DFT results

## SiClN(C(CH3)(NCH3))(CH3) adsorbed on Sc/Si-terminated ScSi(010) (axes c < a < b)
rev-vdW-DF2 results
remark: the program warned about an electronic state; some starts fell apart, so it may be short-lived
length of the C–C bond in the adsorbed state: 1.53 Å
internal N-Si bond length of the adsorbate: 1.77 Å
internal Si-Cl bond length of the adsorbate: 2.51 Å

## an isolated pair of neutral Sc and Br atoms, lowest electronic state found, relative to the separate atoms
scalar-relativistic PBE0 results
remark: not checked against measurements
pair interaction energy at an interatomic distance of 2 Å: -2.441 eV
pair interaction energy at an interatomic distance of 2.2 Å: -3.718 eV

## thermal ALD of IrSi on Si-terminated IrSi(011) (axes b < a < c) from IrCp(CO)2, then SiCl4, then H2, doses: 10 Pa for 2 s then 100 Pa for 10 s then 100 Pa for 10 s, with 5 s purges
a mean-field microkinetic model on rev-vdW-DF2 (worse than guessing on published processes) results
remark: this model missed its lab check; growth from the precursor alone may be false; the precursor already loosens a ligand as it lands; the model has no sink for the precursor's carbon, so any that stays limits growth; self-limited growth, off the film's composition, with solid C favoured
net Ir growth per cycle at 300 °C: 3.1 atoms/nm²
net Si growth per cycle at 300 °C: 0.30 atoms/nm²

## Al(N(CH3)2)2Cl* → Al(N(CH3)2)Cl* + N(CH3)2* on the Al-terminated Al3Ta(110) surface
optB88-vdW//rev-vdW-DF2 results
remark: the same calculation in rev-vdW-DF2 missed its lab check
activation barrier relative to the adsorbed reactant: 0.99 eV
transition-state energy referenced to the vapour-phase reactant: -2.14 eV

## [Cu(C4H5O6)(H2O)5]+ in water, octahedral, doublet, ligand bound by 1 carboxyl O, protonated at alcohol O ×2 and carboxyl O; ligand, in any protonation state: L-tartrate
ωB97M-V/SMD//B3LYP-D4 with no outer waters results
Cu–O(carboxy) WBI: 0.23
smallest Cu–O(water) Wiberg bond index (WBI): 0.07
largest Cu–O(water) Wiberg bond index: 0.18

## vacuum-separated Hf0.5Zr0.5O2 (-111) slab containing 6 cation layers and constructed from the monoclinic structure (space group P21/c), Hf and Zr in alternate planes, bare, doped with 1 Si for Hf per 44 Å² cell, dopants in the second cation layer
r²SCAN+rVV10 results
remark: not checked against measurements; the k-mesh can miss a band edge
ionisation energy at the face closer to the dopants: 6.42 eV
ionization energy (IE) on the side opposite the dopants: 6.83 eV
electron affinity Eea of the film face nearer the dopant atoms: 2.69 eV
surface electron affinity on the side of the slab furthest from the dopant atoms: 3.10 eV
calculated bandgap (counting any surface states): 3.73 eV

## amorphous CaMgSi2O6, reaction Ca-O + H2O → Ca-OH + H-O of one molecule with one Ca-O bond, at one 2.36 Å bond picked as typical, with the attacked Ca bonded to 6 O, and the leaving O to 1 Si, 1 Mg and 1 Ca at angles of 104° and 129° to the bond, before the molecule comes
r²SCAN+rVV10 results
remark: a learned potential made the glass
atoms-in-molecules (AIM) charge on the Ca undergoing attack: 1.66 e
AIM charge on the departing oxygen atom: -1.61 e

## cleavage of the Si–C bond in Si(OH)3-CH2CH2SiH3 (model cluster for SiC or SiCO) by aqueous HF2⁻, 3 more waters included explicitly, 1 mol dm⁻³ etchant, proceeds directly with no adduct
ωB97M-V/SMD//B3LYP-D4 results
remark: this method missed its lab check
reactant-complex free energy at 25 °C, referenced to the free reactants: 8.9 kJ/mol
Gibbs energy of the transition state relative to the separated reactants (Si-F forms, Si-C breaks and H transfer, 25 °C): 157.8 kJ/mol
product-complex free energy at 25 °C, referenced to the free reactants: -95.8 kJ/mol